Simulation summary

| Formula | Symmetry | Method | Formation energy [eV per atom] |
|---|---|---|---|
| NbSi$_4$C$_2$Ge$_3$ | No. 44 | HSE | 0.3 |
| YZrIn | No. 107 | MACE-MPA-0 (machine-learned potential) | -0.2 |
| V5Ge | Cmmm | PET-MAD-S 1.6 (machine-learned potential) | -0.2 |
| Pb5Se4Te | R3m | LDA | -0.2 |
| Pt8NiAg | P2/m | PET-OMat-S (machine-learned potential) | 0.0 |
| Na$_2$YBiTe$_4$ | No. 10 | PET-OMat-S (machine-learned potential) | -0.9 |
| NbRh$_3$Ga$_2$ | No. 123 | HSE | -0.9 |
| CuHg$_2$GaTe$_2$SeS | No. 1 | r2SCAN+SOC | -0.3 |